Calculated properties

r2SCAN run on rhombohedral ordered In0.25Al0.75P0.5As0.5 (R3m, No. 160) finished: lattice constant a = 4.019 Å, lattice constant c = 39.38 Å, density = 3.685 g/cm³, mean distance to the nearest neighbour = 2.415 Å, shortest distance from In to its first shell of neighbours = 2.507 Å, longest distance from In to its first shell of neighbours = 2.633 Å
PBEsol run on trigonal ordered CdS0.875Se0.125 (P3m1, No. 156) (remark: without LO-TO splitting) finished: highest zone-center phonon = 294 cm⁻¹